Calculated properties

rev-vdW-DF2//r2SCAN+rVV10 predicts that the reaction 1/2 S2(g) → S(surface) on clean TiN(100) surface after uptake of 16.8 S atoms/nm² (lateral cell area of 0.71 nm²) (remark: not checked against measurements; a rebuilt layer, which a real surface needn't reach; the slab may be too thin) has a cumulative average reaction energy up to this coverage, starting from zero of -0.79 eV and an average ΔE of reaction over the coverage range from 11.2 per nm² to the present coverage of -0.25 eV.
hybrid DFT (HSE06) predicts that Zn on Sn's site in rutile SnO2 [P42/mnm] (charge +2, spin 2, about C2v symmetry, nucleus: Sn with 6 O at 2.01 to 2.16 Å, 2.16 Å from the atom with the most spin, mean of 2 alike) (remark: a lower, rearranged state exists) has a spin density integrated over the atom's Voronoi cell of -0.006 electrons, a spin-up minus spin-down s occupation in the atom's PAW sphere of -0.004 electrons, an integrated p spin density inside the atomic PAW sphere of -0.007 electrons, an integrated d spin density inside the atomic PAW sphere of -0.002 electrons and a f-orbital spin population in the atom's PAW sphere of 0.001 electrons.
harmonic transition-state theory on optB88-vdW//rev-vdW-DF2 predicts that the surface step MoF₅* + H* → MoF₄* + HF* on Si-terminated tetragonal MoSi₂(112) with 7.3 H per nm² already adsorbed (simulation cell of 1.24 nm² in the surface plane) (remark: the same calculation in rev-vdW-DF2 missed its lab check on clean surfaces' barriers; the surface itself rearranges; the layer rearranges into a higher form than its reference, and a lower one may exist; the path may rise further; only an estimate, as no saddle converged; may be too fast, as any rise to the separated fragments isn't counted; further bonds break past the saddle) has a log₁₀(k_1/s⁻¹), forward step, per site with θ = 1 for each adsorbed reactant, T = 200 °C of -6.0, a log₁₀(k_1/s⁻¹), forward step, per site with θ = 1 for each adsorbed reactant, T = 300 °C of -2.6 and a log₁₀(k_1/s⁻¹), forward step, per site with θ = 1 for each adsorbed reactant, T = 400 °C of -0.2.
PW6B95-D3(BJ)//ωB97X-D3(BJ) gives the reactant complex of the gas-phase protolysis Hf(N(CH₃)₂)4 + CH₃OH → Hf(N(CH₃)₂)3(CH₃O) + HN(CH₃)₂ (multiplicity: singlet) (remark: not checked against measurements) a ΔH_298 with respect to the isolated reactants of -42.3 kJ mol⁻¹.
LAK on r2SCAN geometries gives an O atom (of a hydroxyl; neighbours Zn at 1.99 Å (which has 4 O), Ga at 2.05 Å (6 O), Zn at 2.08 Å (5 O); H at 0.969 Å; 0.97 Å from the defect) at interstitial H (charge +1; as a hydroxyl; nearest metals Zn at 2.3 Å, Ga at 2.5 Å, Zn at 2.5 Å, In at 2.7 Å and Ga at 2.9 Å) in amorphous In-Ga-Zn oxide (In:Ga:Zn = 2:1:2) (remark: such values missed their lab check; a learned potential made the glass) a ¹⁷O C_Q of -7.16 MHz and a η_Q of 0.61.
optB88-vdW on rev-vdW-DF2 geometries predicts that an ordered monolayer of the alcohol C12H26O (R-OH → RO* + H*, R = dodecyl, H* on a surface anion) on uncovered (101̄0) surface of hexagonal wurtzite-type ZnO (surface density 3.98 molecules per nm², 2 in each cell) (remark: this kind of calculation missed its lab check; such changes were mostly too negative; protons moved, so the layer isn't quite the equation's product) has a ΔΦ (vacuum level shift, no band bending) of -0.99 eV.
DFT (PBEsol) predicts that an isolated Mo adatom on 2 ML of pseudomorphic Mo on Ru(0001) (remark: not checked against measurements; the adatom is partly embedded, or the surface buckles under it; probably depends on the cell's size; the added element's arrangement is assumed) has a lowest-barrier direction's hop activation energy of 0.352 eV.
rev-vdW-DF2 gives the reaction Ir(EtCp)(chd)* → Ir(cyclo[CH2CHCHCHCHCH])(EtCp)* + H* on Ir(211) precovered with 7.7 CO per nm² (1.82 nm² cell, chd: 1,3-cyclohexadiene) (remark: this method missed its lab check on clean surfaces' barriers) a transition-state energy referenced to the vapour-phase reactant of -1.94 eV.
hybrid DFT (HSE06) gives the Sn_La defect in hexagonal lanthanum oxide [P3̄m1] (charge 0, spin 1/2, about C3v symmetry, nucleus: La with 7 O at 2.40 to 2.74 Å, 5.63 Å from the atom with the most spin, mean of 3 alike) (remark: this charge is never the stable one; the isotropic part lacks core polarization) an isotropic hyperfine constant a_iso of ¹³⁹La of 13.8 MHz and a lanthanum-139 axial hyperfine parameter b (with A∥ = a + 2b) of 1.47 MHz.
DFT (r2SCAN) predicts that one impact of a neutral 50 eV Ar atom on (101) face of α-cristobalite SiO₂ carrying 2.4 OTMS and 2.4 OH per nm² (incident along the normal, on a line that passes 1.79 Å from H 0.4 Å above the top and 1.19 Å from H 0.1 Å below the top, slab at 0 K, at the moment of the greatest force on the projectile) (remark: not checked against measurements; one trajectory, not a mean) has a potential energy referenced to the undisturbed surface and a distant projectile of 24.61 eV.
optB88-vdW//rev-vdW-DF2 predicts that the reaction cyclo[CCCHCHCHCH]* + O* → cyclo[CCCCHCHCH]* + OH* on Rh(100) (remark: not checked against measurements) has a surface reaction energy ΔE, each adsorbate in its own cell of 1.16 eV.
DD-r2SCAN predicts that Cl on C's site in C [Fd-3m] (net spin 1 μB at charge +2 and 2 μB at charge +1) (remark: the spin is unsure; such values missed their lab check) has a photoluminescence linewidth at 0 K for recombination of a valence-band hole with the defect in charge state +1 of 0.36 eV.
DFT (r2SCAN) predicts that vacancy-mediated manganese diffusion in MoP (molybdenum phosphide) [P6̄m2] (P-site substitutional–vacancy pair, vacancy also on the P site) (remark: this method missed its lab check; an upper bound) has an activation energy of diffusion at a fixed vacancy concentration of 1.83 eV.
DFT (r2SCAN) predicts that H interstitial in amorphous In-Sn-Zn-O (In:Sn:Zn = 4:1:1) (charge -1, hydroxyl O bonded to In at 2.23, 2.24 and 2.57 Å, next O at 2.46 Å from H) (remark: a learned potential made the glass; this method's wavenumbers just missed their lab check) has an O-H stretching frequency in the harmonic approximation of 3706 cm^-1, an O–H bond length of 0.968 angstrom and a Bader charge on H of 0.55 e.
r2SCAN+rVV10 gives a Zn atom (in C2H5Zn; bonded to C, and to P of the surface) of the adsorbed product of the step ZnEt2 → ZnEt* + Et* on bare InP(110) surface (adsorbate coverage of 0.68 per nm²) (remark: the product may have lower forms) a bond length d(Zn-C) of 1.94 angstrom, a distance from adsorbate Zn to the bonded surface P atom of 2.24 angstrom and a height z (z = 0 at the top heavy atom of the adsorbate-free surface) of 1.0 angstrom.
DD-PBE0 predicts that substitutional F at the O site in a-InGaZnO with In:Ga:Zn = 1:2:1 (3-fold O site, pre-defect bonds to Ga of 1.88/1.93/1.98 Å) (remark: a learned potential made the glass; not checked against measurements; one site in one model) has a Fermi level, counted upwards from the conduction band minimum, at which the ion takes two electrons and parts into a neutral O vacancy and a distant ion (charge +1) of 0.42 eV.
PBEsol ΔSCF on HSE06 geometries predicts that a Ga atom (bonded to 3 N at 1.87 to 1.89 Å and 1 H at 1.95 Å; bonded to the added H; 3.4 Å into the GaN from the interface at the N face (000-1) of GaN) at interstitial H (charge +1; 5.4 Å into the GaN from the interface at the N face (000-1) of GaN) in a stack of GaN(0001) with an overlayer of Al₂SiO₅ (remark: atoms' shifts narrowly missed their lab check; one small model of the interface) has a Ga 2p XPS peak shift towards higher binding energy from the mean peak position inside defect-free GaN of 1.20 eV, an initial-state contribution to the Ga 2p core-level shift relative to the mean line position inside defect-free GaN of 1.30 eV and a screening contribution to the Ga 2p core-level shift, referenced to the average inside the GaN without the defect of -0.10 eV.
ωB97M-V//ωB97X-D3(BJ) gives the gas-phase ligand exchange Ta((CH3)3CN)(N(CH3)2)3 + BH3 → TaH((CH3)3CN)(N(CH3)2)2 + BH2N(CH3)2 (remark: not checked against measurements) a reaction enthalpy ΔH_r (298 K) of -78.9 kJ mol⁻¹, a Gibbs free energy of reaction at 100 °C and 1 bar of -91.7 kJ mol⁻¹, a Gibbs free energy of reaction at 200 °C and 1 bar of -95.6 kJ mol⁻¹, a Gibbs free energy of reaction at 300 °C and 1 bar of -99.5 kJ mol⁻¹ and a Gibbs free energy of reaction at 400 °C and 1 bar of -103.4 kJ mol⁻¹.
rev-vdW-DF2 gives Zn substituting for one Si atom at a depth of 4.6 Å in Si/Ti-terminated C54-TiSi₂(131) (axes chosen so that a < b < c) a Zn z-coordinate relative to the top atoms of the clean slab (positive towards vacuum) of -4.58 angstrom, a Zn displacement from the ideal lattice site of 0.02 angstrom, a shortest d(Zn–Si) of 2.54 angstrom, a shortest d(Zn–Ti) of 2.60 angstrom, a Zn Bader charge of -0.22 e and a Δr_max (host atoms) of 0.11 angstrom.
hybrid DFT (HSE06) predicts that interstitial oxygen near the interface between HfO₂ and Si(001) (0.9 Å into the Si from interface 2, the lower (001) face of Si against HfO2, bonded to 2 Si at charge 0, bonded to 2 Si at charge -2, Fermi level at the VBM of Si, against O2 molecules) (remark: one site in one model; not checked against measurements) has a formation energy, charge state 0 of -3.48 eV.
hybrid DFT (HSE06) predicts that the Au_Al defect in GaAl₇N₈ (gallium aluminum nitride) [Cm] (ordered alloy, Wyckoff position 2a, coordinated by 4 N at an average distance of 1.90 Å) has a nearest-neighbor Au-N distance (charge state -2) of 2.21 angstrom and a distance of the Au atom from the lattice site, charge -2 of 0.21 angstrom.
DD-RSH-CAM predicts that Fe on Bi's site in rhombohedral Bi2Te3 [R-3m] (remark: a further charge may be stable; this method missed its lab check) has a q_max (stable charge states) of 0.00 e and a minimum stable charge q_min of -1 e.
r2SCAN+rVV10 predicts that polar o-HfO₂ with 12.5% of the cations replaced by Gd and 3.12% of the O sites left vacant as compensation ((001) epitaxial film, biaxial strain of -2%, alloy modelled by one Hf₂₈Gd₄O₆₂ SQS, spatially uniform switching where the spacer layers turn polar and the polar layers turn into spacers) (remark: includes an atom's hop to another site) has a mean anion shift relative to the cation sublattice of 0.483 angstrom and an effective charge per anion over the polarization reversal path of -2.05 e.
LAK with a full core hole on r2SCAN geometries gives an O atom (neighbours Ga at 1.79 Å (which has 4 O), Ga at 1.96 Å (5 O), Zn at 1.97 Å (4 O)) in Ga-Zn-O in the amorphous phase (Ga:Zn at. ratio 5:1) (pristine structure from quench run 8, 1 eV line broadening, absolute energy scale set by the measured peak of ZnO) (remark: not checked against measurements; a learned potential made the glass) a maximum cross-section σ_max of the 1st of 2 O K-edge absorption peaks of 1.11 Mb and an absolute height of the 2nd of 2 peaks in the oxygen K-edge absorption spectrum of 0.76 Mb.
PBE0-D3(BJ)//ωB97X-D3(BJ) gives the gas-phase reaction Pt(C5H7O2)2 + CH₃ → Pt(CH₃C(O)CHC(CH₂)O)(C5H7O2) + CH₄ (acac: acetylacetonate) (remark: the same calculation in ωB97M-V missed its lab check on activation energies) a ΔH‡(298 K) relative to separated reactants on the doublet surface of 22.9 kJ mol⁻¹.
optB88-vdW//rev-vdW-DF2 gives the splitting of adsorbed SiHCl₃ into adsorbed SiHCl₂ and one chlorine adatom on Si-terminated Mo₃Si(110) with silicon predeposited at an areal density of 8.9 atoms/nm² (simulation cell of 1.35 nm² in the surface plane) (remark: the same calculation in rev-vdW-DF2 missed its lab check on clean surfaces' barriers; it binds differently on the clean surface; the clean surface's value is doubtful) a transition-state energy relative to that on the clean surface, both referenced to the gas phase of 0.69 eV.
rev-vdW-DF2 predicts that CH3 adsorbed on Al-terminated γ-TiAl(110) precovered with 10.2 CH3 per nm² (simulation cell of 1.37 nm² in the surface plane) (remark: the surface itself rearranges; the layer rearranges into a lower form than its reference; the layer has a lower arrangement that the search missed; may include a further rebuilding of the surface) has a net atoms-in-molecules (AIM) charge of the adsorbate of -0.70 e, a ΔWF on adsorption of 0.06 eV and a largest harmonic frequency of the adsorbed species of 3033 cm^-1.
r2SCAN+rVV10 on rev-vdW-DF2 geometries predicts that an ordered monolayer of the carboxylic acid C9H18O2 (R-COOH → RCOO* + ½ H2, R = octyl) on bare (0001)-oriented titanium surface (surface density 4.49 molecules per nm², 1 in each cell) (remark: not checked against measurements; r2SCAN+rVV10's magnetism here may be an artefact; a carboxylate has bent over, and binds through its carbon too; without spin, though the layer may be magnetic) has a monolayer formation energy per molecule from the uncoated substrate and the vapor (negative values favorable) of -5.98 eV.
DFT (r2SCAN) gives zinc at the coincidence-lattice interface of molybdenum (110) with the (0001) face of β-phase Si₃N₄ (solute coverage 1 atom per 1.05 nm², 15:2 coincidence cell, 19.5° rotation, Si₃N₄ strained 3.6% and 1.5%) (remark: this method missed its lab check; an idealized interface, with no sites tried inside the Si3N4; the fracture surfaces are metastable) a Rice-Wang change in work of separation per solute atom, solute on the Mo fracture surface (negative if embrittling) of -0.24 eV and a Δ(2γ_int), solute on the Mo fracture surface of -0.04 J/m^2.
DLPNO-CCSD(T)/CBS//B3LYP-D4 plus ωB97M-V/SMD solvation gives the aqueous-phase attack of the OH⁻ ion that cleaves the Si–N bond of Si(OH)₃-NHSiH₃ (a cluster representing silicon nitride) (associative pathway, 2 additional explicit waters, etchant concentration 1 mol/L) (remark: this method missed its lab check) a free energy of the pre-reaction complex with respect to the isolated reactants at 25 °C of -20.5 kJ mol⁻¹, a ΔG_TS1 relative to the sum of the isolated reactants (Si–O bond making, T = 25 °C) of 34.1 kJ mol⁻¹, a relative Gibbs energy of intermediate 1 (adduct, 25 °C, separated reactants = 0) of 1.0 kJ mol⁻¹, a ΔG of TS2 vs. separated reactants (H transfer, 25 °C) of 36.4 kJ mol⁻¹, a ΔG of the second intermediate vs. separated reactants (adduct, 25 °C) of 33.3 kJ mol⁻¹ and a Gibbs free energy of the product complex relative to the separated reactants at 25 °C of -45.7 kJ mol⁻¹.
HSE06 on r2SCAN geometries gives an O atom (bonded to 2 In, 1 Ga and 1 Zn; 3.57 Å from the defect) at interstitial H (charge -1; as a hydroxyl; nearest metals Zn at 2.6 Å, In at 2.9 Å, In at 2.9 Å, Ga at 3.0 Å and In at 3.1 Å) in non-crystalline In–Ga–Zn oxide with [In]:[Ga]:[Zn] = 3:1:1 (remark: such values missed their lab check; a learned potential made the glass; it may ionize in a larger cell; metals trap two of the electrons, and in HSE06 such forms are almost never as stable as charge +1) a ¹⁷O C_Q of -2.31 MHz.
r2SCAN+rVV10 gives a Si atom (bonded to 2 H and 2 Cl, and to 2 N of the surface) of intact adsorbed SiH2Cl2 on β-Si₃N₄(101̄0) (4.5 NH₂/nm², 4.5 NH/nm²) (adsorbate coverage of 0.76 per nm²) a smallest bonded Si–H distance of 1.45 angstrom, a length of the longest silicon–hydrogen bond of 1.48 angstrom, a smallest bonded Si–Cl distance of 2.25 angstrom, a length of the longest silicon–chlorine bond of 2.31 angstrom, a shortest Si–N_surf bond distance of 2.02 angstrom and a longest Si–N bond length to the surface of 2.03 angstrom.